DFT results

Task: estimate the r²SCAN on HSE06 geometries result for F on O's site next to Zr on Hf's site in monoclinic HfO2 (P21/c) (charge 0, spin 1/2, on the O site with 3 Hf at a mean 2.08 Å, about C1 symmetry, nucleus: Hf with 7 O at 2.06 to 2.24 Å, 3.36 Å from the atom with the most spin) (remark: hardly checked against measurements for such a metal; the isotropic part lacks core polarization).
Answer: Hf-177 isotropic HFCC -14.2 MHz and axial part (A∥ − A_iso)/2 of the ¹⁷⁷Hf hyperfine tensor 2.13 MHz

Task: estimate the PBEsol on HSE06 geometries result for a Sr–Ti defect pair (Sr_Hf–Ti_Hf) in ordered Hf0.5Zr0.5O2 (Pc) (polar orthorhombic phase, Hf and Zr in alternate (001) planes, charge -1, spin 1/2, about C1 symmetry, nucleus: Hf with 7 O at 2.04 to 2.27 Å, 3.14 Å from the atom with the most spin) (remark: this charge is never the stable one; the isotropic part lacks core polarization).
Answer: Hf-177 isotropic HFCC -5.74 MHz and axial part (A∥ − A_iso)/2 of the ¹⁷⁷Hf hyperfine tensor -0.21 MHz